Task: estimate the GGA-PBEsol result for the (01-11) surface of anti-CdI2-type Ti2O (P-3m1).
Answer: vacuum work function 3.56 eV

Q: What does r²SCAN give for a (2 1 1)-oriented surface of cubic CoOs3Si4 (Im-3m)?
A: The vacuum work function is 4.92 eV.

Q: What does r²SCAN give for a (3 2 1)-oriented surface of tetragonal Zr5AgIn2 (I4/mcm)?
A: The vacuum work function is 3.86 eV.

Task: estimate the r²SCAN+rVV10 result for a (1 1 1)-oriented surface of α-Sr.
Answer: vacuum work function 2.82 eV
Experimentally, Sr (fcc, Fm-3m) has a work function of 2.59 eV.

Task: estimate the r²SCAN result for a (1 1 2)-oriented surface of orthorhombic SmPtAl (Pnma).
Answer: vacuum work function 3.67 eV

Q: What does r²SCAN give for the (001) surface of NaHf2Ta2Al13Si (P4/nmm)?
A: The vacuum work function is 2.00 eV.

Task: estimate the r²SCAN result for a (2 1 0)-oriented surface of orthorhombic CaTaO3 (Pnma).
Answer: vacuum work function 2.90 eV

Q: What does r²SCAN give for a (0 8 1)-oriented surface of orthorhombic V5B6 (Cmmm)?
A: The vacuum work function is 4.74 eV.

Q: What does r²SCAN give for a (1 0 1)-oriented surface of tetragonal RhIrP (P4/nmm)?
A: The vacuum work function is 4.84 eV.

Task: estimate the r²SCAN result for a (1 0 -1)-oriented surface of monoclinic Zr5N6 (C2/m).
Answer: vacuum work function 2.59 eV

Q: What does r²SCAN give for a (1 0 1)-oriented surface of tetragonal BaPd2Si2 (P4/mmm)?
A: The vacuum work function is 3.53 eV.

Q: What does r²SCAN give for the (100) surface of Ti3VReNiO (I41md)?
A: The vacuum work function is 3.68 eV.